{"formula": "Hf₃Te₂", "sg": "I4/mmm, #139", "case": "point defect Na_Hf (13-fold site), 1 of 15 replaced", "xc": "MS-B86bl", "remark": "doubtful: it includes the strain energy of another functional's geometry", "substitution energy [eV]": 1.56}
{"formula": "BGaRu₂", "sg": "C2/c, #15", "case": "point defect Pt_Ru, 1 of 12 replaced", "xc": "PET-OMAD-S (machine-learned potential)", "substitution energy [eV]": 0.02}
{"formula": "GdInPd₂", "sg": "Fm3̄m, #225", "case": "point defect Ca_Gd, 1 of 8 replaced", "xc": "DFT-r2SCAN", "substitution energy [eV]": 0.45}
{"formula": "CHf₄N", "sg": "Cmmm, #65", "case": "point defect W_Hf (next to 2 C and 1 N), 1 of 16 replaced", "xc": "mBEEF", "remark": "doubtful: it includes the strain energy of another functional's geometry", "substitution energy [eV]": 1.15}